DFT results

When monoclinic HfNb2S8Ta (space group C2/m, No. 12) is calculated with HSE06+D3(BJ), the theoretical energy gap is 0.00 eV.
When monoclinic BiIrSb (space group P2_1/c, No. 14) is calculated with DFT-HSE06 (remark: doubtful: it includes the strain energy of another functional's geometry), the E_form is -0.36 eV atom⁻¹.
We ran DFT-PBEsol on the v_{Al}⁰ defect in hexagonal Al2As2Sr (space group P6_3/mmc, No. 194) (40-atom cell) (remark: doubtful: the moment doesn't fit the electron count, so bands are partly filled on this k-mesh) and found that its theoretical E_gap (HOMO-LUMO) is 0.000 eV.
When the 15R-zinc sulfide (11-20) surface (5.7 Å film) is calculated with DFT-PBEsol, the γ_surf is 0.54 J/m^2.